Calculated properties

We ran r2SCAN+rVV10 on LaPb₃ (111) [Pm-3m] on a barium zincate (10-10) [P3₁21] substrate (remark: this method failed a lab check: work of separation) and found that its work of interfacial separation is 1.31 J/m2.
When calcium zirconate (010) [Pnma] on a strontium titanate (100) [Pm-3m] substrate is calculated with r2SCAN+rVV10, the work of interfacial separation is 3.10 J/m2, the minimum atom–atom distance between film and substrate is 1.92 Å and the interface dipole potential is -2.11 eV.
When P63/mmc YCuO2(10-10) on C2/c SrSiO3(11-1) is calculated with r2SCAN+rVV10, the work of interfacial separation is 1.04 J/m2, the minimum atom–atom distance between film and substrate is 2.26 Å and the interface dipole potential is 0.767 eV.
When copper(I) iodide (110) [F-43m] on a RbYS₂ (10-14) [R-3m] substrate is calculated with r2SCAN+rVV10, the work of interfacial separation is 0.519 J/m2, the minimum atom–atom distance between film and substrate is 2.16 Å and the interface dipole potential is 1.71 eV.
We ran r2SCAN+rVV10 on lithium chloride (100) [Fm-3m] on a LaAsTe (001) [Pnma] substrate and found that its work of interfacial separation is 0.612 J/m2, its minimum atom–atom distance between film and substrate is 2.66 Å and its interface dipole potential is -0.282 eV.
We ran r2SCAN+rVV10 on tungsten diselenide (0001) [P6₃/mmc] on a copper scandium oxide (10-10) [P6₃/mmc] substrate and found that its work of interfacial separation is 0.388 J/m2, its minimum atom–atom distance between film and substrate is 2.79 Å and its interface dipole potential is -0.0633 eV.
When Pm-3m YMg(110) on F-43m ZnS(110) is calculated with r2SCAN+rVV10 (remark: this method failed a lab check: work of separation), the work of interfacial separation is 2.02 J/m2.
When barium titanate (100) [Amm2] on a barium calcium tungstate (001) [I4/m] substrate is calculated with r2SCAN+rVV10, the work of interfacial separation is 2.91 J/m2, the minimum atom–atom distance between film and substrate is 1.83 Å and the interface dipole potential is 2.59 eV.
We ran r2SCAN+rVV10 on potassium hydride (110) [Fm-3m] on a gallium nitride (110) [F-43m] substrate and found that its work of interfacial separation is 1.31 J/m2, its minimum atom–atom distance between film and substrate is 1.65 Å and its interface dipole potential is -3.44 eV.
We ran r2SCAN+rVV10 on yttrium oxyfluoride (0001) [R-3m] on an AlGa₃N₄ (010) [Cm] [wurtzite (11-20)] substrate and found that its work of interfacial separation is 0.724 J/m2, its minimum atom–atom distance between film and substrate is 1.74 Å and its interface dipole potential is -1.05 eV.
We ran r2SCAN+rVV10 on molybdenum mononitride (10-10) [P6₃mc] on a Ti₃InN (100) [Pm-3m] substrate and found that its work of interfacial separation is 4.20 J/m2, its minimum atom–atom distance between film and substrate is 1.87 Å and its ΔΦ (MoN relative to Ti₃InN) is 0.553 eV.
We ran r2SCAN+rVV10 on Fd-3m TiW(110) [bcc (110)] on F-43m BN(110) (remark: this method failed a lab check: work of separation) and found that its work of interfacial separation is 3.60 J/m2.
We ran r2SCAN+rVV10 on cobalt (10-11) [P6₃/mmc] on a magnesium tungstate (010) [P2/c] substrate (remark: this method failed a lab check: work of separation) and found that its work of interfacial separation is 1.03 J/m2.
When indium (101) [I4/mmm] on a cobalt disilicide (111) [Fm-3m] substrate is calculated with r2SCAN+rVV10, the work of interfacial separation is 1.76 J/m2, the minimum atom–atom distance between film and substrate is 2.60 Å and the ΔΦ (In relative to CoSi₂) is -1.25 eV.
We ran r2SCAN+rVV10 on trititanium aluminide (10-10) [P6₃/mmc] on an aluminum antimonide (110) [F-43m] substrate (remark: this method failed a lab check: work of separation) and found that its work of interfacial separation is 2.14 J/m2.
When copper zinc silicon sulfide (010) [Pmn2₁] on an InGaSb₂ (100) [P-4m2] [zincblende (110)] substrate is calculated with r2SCAN+rVV10, the work of interfacial separation is 0.559 J/m2, the minimum atom–atom distance between film and substrate is 2.58 Å and the interface dipole potential is 0.124 eV.